Calculated properties

β-Si3N4(0001) with 6.0 Cl and 6.0 NH per nm², band of the antisymmetric Si-N stretch of NH bonded to two Si (mixed with the bend of NH bonded to two Si; 9 modes per cell), 1.5 nm² cell by rev-vdW-DF2 (remark: such values missed their lab check in r2SCAN+rVV10) -> harmonic wavenumber (intensity-weighted mean) 942 cm-1
amorphous InGaZnO4 with 6.9 OH per nm², band of the umbrella of CH3 bonded to Si (3 modes per cell) at the reacting site after the step O-H* + SiMe3(NMe2) → O-SiMe3* + HNMe2, 1.2 nm² cell by r²SCAN+rVV10 (remark: such values missed their lab check in r2SCAN+rVV10; one small patch, and a learned potential made the glass; the product may have lower forms) -> harmonic wavenumber (intensity-weighted mean) 1256 cm-1, harmonic wavenumber with D in place of H 997 cm-1
hydroxylated (111) surface of bixbyite Y2O3 with a bridging OH density of 3.1 nm⁻², band of the bend of OH bonded to three Y (the lower in wavenumber of 2 such; 2 modes per cell) at the reacting site before the step O-H* + MoO2Cl2 → O-MoO2Cl* + HCl, 1.9 nm² surface cell by DFT (PBEsol) (remark: such values missed their lab check in r2SCAN+rVV10) -> harmonic wavenumber (intensity-weighted mean) 501 cm-1
α-cristobalite SiO2(101) with 4.9 single silanols per nm², band of the Si-O stretch of OH bonded to Hf and Si (one mode per cell) at the reacting site before the step O-HfI3* + H → O-HfI2* + HI (earlier: HfI4 binds at O-H and loses I as HI), 1.6 nm² cell by rev-vdW-DF2 (remark: such values missed their lab check in r2SCAN+rVV10; less sure, as it couples to atoms that were held) -> harmonic wavenumber 788 cm-1